Computed values

Compound  Space group  Case  Functional  Remark  Result  observed
MgHfZr2  Pmm2  pressurized to 6 GPa  DFT-PBEsol  -  density of states within about 0.2 eV of the Fermi energy 1.058 states/eV per atom  -
NaCuF2  P4/mmm  -  DFT-PBE  -  C33 97.13 GPa; C44 20.22 GPa  -
VHfSSe3  P3m1  +2% [11-20] uniaxial strain, lateral dimensions fixed  PBE+D3(BJ)  -  average nearest-neighbour interatomic distance 2.534 Å; shortest Hf nearest-neighbour distance 2.511 Å; distance from hafnium to the furthest atom in its first coordination sphere 2.656 Å  -
disodium disilicate  Ccc2  -  DFT-r2SCAN  -  average electron effective mass 0.51 mₑ  -
LaPdRuSn2  I-4m2  uniaxial strain ∥ [001]: +0.8%  DFT-PBE  -  lattice parameter along the a axis 4.444 Å; lattice constant c 11.56 Å; calculated density 8.490 g cm⁻³; average nearest-neighbour interatomic distance 2.805 Å; shortest La nearest-neighbour distance 3.467 Å; distance from lanthanum to the furthest atom in its first coordination sphere 3.646 Å  -
ZrTi2CrC4  C2/m  (001) plane strained biaxially by +1%  DFT-r2SCAN  -  density of states within about 0.2 eV of the Fermi energy 0.277 states/eV per atom; spin polarization near EF 48.64 %; largest on-site spin moment 2.094 Bohr magnetons  -
ordered Si0.375Ge0.625  Pm  under biaxial strain of +2% in the (010) plane, other dimensions fixed  DFT-PBE  doubtful: the gap is so narrow that the bands may be crossed or inverted  theoretical lowest direct band-gap energy E_dir 0.130 eV  -
SnPt2WS8  Cm  -  rVV10  -  ⟨dNN⟩ (W site, 6-fold coordination) 2.460 Å  -
RhCuAl4  I422  uniaxial strain ∥ [001]: +1.2%  PET-OMAD-S (machine-learned potential)  -  cell volume per atom 15 Å3/atom  -
ordered SnS1.5Se0.5  Cm  (100) plane strained biaxially by +2.4%  PBE+D3(BJ)  -  lattice parameter along the a axis 23.94 Å; b-axis lattice constant 3.801 Å; lattice constant c 6.574 Å; calculated density 4.764 g cm⁻³; average nearest-neighbour interatomic distance 2.630 Å; shortest Sn nearest-neighbour distance 2.597 Å  -
PbMgFeH6  F-43m  pressurized to 8 GPa  DFT-PBE  -  average electron effective mass 0.74 mₑ  -
Sr2LaRuO6  R-3  -  DFT-PBEsol  not the ground state  heat of formation -2.4 eV per atom  -
CsRbPb2Cl6  P4/mmm  -  DFT-PBEsol  -  theoretical lowest direct band-gap energy E_dir 1.761 eV  -
GeSi2  C2/m  +1.5% uniaxial strain along [100]  SevenNet-l3i5 (machine-learned potential)  -  strain-induced change in total energy 1.594 meV atom⁻¹; uniaxial stress (tension positive) 1.591 GPa  -
β-SrSi2  I41/amd  -  DFT-r2SCAN  -  compression modulus 58 GPa  SrSi2 (SrSi2 type, P4332): bulk modulus 50.3 GPa
Fe3SSe2  P4/nmm  (001) plane strained biaxially by +1.6%  rev-vdW-DF2  -  magnetization M 0.0 μB/atom  -